{"compound": "zinc-blende gallium arsenide", "space_group": "F4̄3m", "system": "Mg(Ga)–Va(As) center, charge +1, spin 1/2, about C3v symmetry", "method": "PBEsol on HSE06 geometries", "remark": "this charge is never the stable one; not fully relaxed", "net spin on all the As atoms [electrons]": 0.25, "net spin on all the Ga atoms [electrons]": 0.63, "net spin on all the Mg atoms [electrons]": 0.13}